Computed values

Crystal, Space group, System, Method, Remark, Result
amorphous InGaZnO4, -, "O atom (bonded to 1 In, 1 Ga and 1 Zn; 2.59 Å from the defect) at an O vacancy holding one H (charge +1; as H on metal; the missing O was bonded to 2 Ga and 1 Zn; nearest metals Ga at 1.8 Å, Zn at 2.0 Å, Ga at 2.8 Å, In at 2.9 Å and In at 3.4 Å)", LAK on r²SCAN geometries, such values missed their lab check; a learned potential made the glass; includes a lasting rearrangement of the glass, ¹⁷O QCC (C_Q) 4.76 MHz
"aqueous cleavage of the Sn-O bond of Sn(OH)3-OZn(OH)(H2O)2 (a cluster model of an oxide of In, Ga, Zn or Sn, such as IGZO or ITO) by acid hydrolysis with H3O⁺", -, "3 additional explicit water molecules, 1 M etchant, hydrolysis", r²SCAN-D4/SMD//B3LYP-D4, "this method missed its lab check; the metal has fewer neighbors than in many solids, so may react far more easily than its film; the metal may hold too few waters; ωB97M-V's barriers on metals are below measured ones; forms with a further bridge, which can be much lower, were left out", Gibbs energy of activation at 25 °C taken as the largest increase from the reactants or any preceding minimum 76.1 kJ/mol; log10 of the pseudo-first-order Eyring rate constant per bond in s⁻¹ at 25 °C and 1 mol/L etchant -0.5
an isolated pair of neutral W and Pb atoms, -, "lowest electronic state found, relative to the separate atoms", scalar-relativistic MP2, "not checked against measurements; lacks spin-orbit coupling, which matters here", two-body interaction energy at 2.2 Å separation -0.496 eV; two-body interaction energy at 2.4 Å separation -1.236 eV; two-body interaction energy at 2.6 Å separation -1.658 eV
gas-phase reaction Ge(OMe)4 + HF → GeF(OMe)3 + MeOH, -, -, transition-state theory on CCSD(T)//PBE0-D3(BJ), not checked against measurements; the barrier from the reactants' complex may be much higher, log10 of the pseudo-first-order rate coefficient (s⁻¹) at 200 °C under 100 Pa of the co-reactant -1.2; log10 of the pseudo-first-order rate coefficient (s⁻¹) at 300 °C under 100 Pa of the co-reactant -0.6; log10 of the pseudo-first-order rate coefficient (s⁻¹) at 400 °C under 100 Pa of the co-reactant -0.1
alpha-Ge, -, "pair made of a F interstitial and a substitutional B dopant, at the measured lattice, charge 0, atom: B with 1 F at 1.50 Å and 3 Ge at 2.13 to 2.14 Å, part of the defect", PBEsol ΔSCF on r²SCAN geometries, "such values missed their lab check, which had only other elements; one k-point can split like atoms by about 0.3 eV", B 1s binding energy minus that of boron substituting for germanium in charge state -1 1.32 eV
Si₂H₆* dissociation to SiH₃SiH₂* + H* over the Ru/Si-terminated CsCl-type RuSi(110) slab, -, -, r²SCAN+rVV10//rev-vdW-DF2, the same calculation in rev-vdW-DF2 missed its lab check; it probably has a faster way to split, E_TS − E(gas-phase reactant) -2.54 eV
amorphous indium gallium zinc oxide with an atomic ratio of In:Ga:Zn = 1:1:2, -, "O atom (bonded to 1 In, 2 Ga and 1 Zn at 1.89 to 2.29 Å), quenched, defect-free, sample ID 1", r²SCAN with semicore states, such values missed their lab check; a learned potential made the glass, ¹⁷O QCC (C_Q) -4.37 MHz
CoSi₂, Fm-3m, Rh replacing Si, r²SCAN, -, relaxation volume V_rel calculated with a supercell of 192 lattice sites 3.7 Å³; distance from the point-defect atom to the closest cobalt atom 2.33 Å; net atomic charge of the Rh defect atom from Bader analysis -0.32 e
gaseous ZnEt(NHMe), -, name: ethyl(methylamido)zinc, ωB97X-D3(BJ), -, net atomic charge of zinc in the Hirshfeld scheme 0.50 e; Hirshfeld (stockholder) charge of the coordinated ethyl group -0.22 e; Hirshfeld charge on the methylamido ligand -0.28 e
gas-phase ion-pair formation e⁻ + Ta(CH2Ph)Cl4 → TaCl4⁻ + CH2Ph⁺ + e⁻, -, -, ωB97M-V//ωB97X-D3(BJ), not checked against measurements; a ground state's spin is unsure, 0 K thermochemical threshold energy 7.22 eV
C, Fd-3m, "vacancy, ground-state configuration in each charge state", HSE, the spin is unsure, (+/0) level relative to the valence band maximum 0.76 eV; pressure coefficient of the (+1/0) transition level relative to the valence band maximum 1 meV/GPa; pressure coefficient of the energy separation from the (+1/0) level up to the CBM 4 meV/GPa
gas-phase ion-pair formation e⁻ + Ga(C5Me5)Me → GaMe⁺ + C5Me5⁻ + e⁻, -, -, B2GP-PLYP-D3(BJ)//ωB97X-D3(BJ), not checked against measurements, 0 K thermochemical threshold energy 7.68 eV
rutile GeO₂, -, "pair made of a vacancy on the O sublattice and N replacing O, charge +2, spin 1/2, about C2v symmetry, nucleus: O with 3 Ge at 1.88 to 1.90 Å, 3.21 Å from the atom with the most spin, mean of 2 alike", PBEsol on HSE06 geometries, -, ¹⁷O A_iso 0.63 MHz; anisotropic ¹⁷O hyperfine coupling constant b (A∥ = a + 2b) -0.31 MHz; ¹⁷O quadrupolar coupling constant C_Q 7.81 MHz; Voronoi spin population of the atom 0.001 electrons
interstitial H near the interface of amorphous HfO2 on amorphous SiO2, -, "0.4 Å into the amorphous SiO2 from interface 2, bonded to 1 O at charge +1, bonded to 1 Si at charge -1, Fermi level at the VBM of amorphous HfO2, against H2 molecules", HISS, one site in one model; not checked against measurements, E_f (q = +1) -3.94 eV
"borosilicate glass B-O scission by HF₂⁻ (aqueous, cluster model BF₂-OSi(OH)₃)", -, "1 M etchant, 3 more waters treated explicitly, associative channel", LC-ωPBE-D3(BJ)/SMD//B3LYP-D4, "this method missed its lab check; the change with temperature is unreliable; rough, as its top isn't a saddle; a lower path may exist", log10 of the pseudo-first-order Eyring rate constant per bond in s⁻¹ at 80 °C and 1 mol/L etchant -3.8
gas-phase reaction CdEt2 → CdEt + Et, -, -, a collision-limit estimate on r²SCAN-D4//PBE0-D3(BJ), not checked against measurements, common logarithm of an upper bound on the high-pressure-limit rate constant in s⁻¹ at 200 °C -2.5; common logarithm of an upper bound on the high-pressure-limit rate constant in s⁻¹ at 300 °C 1.3; common logarithm of an upper bound on the high-pressure-limit rate constant in s⁻¹ at 400 °C 4.0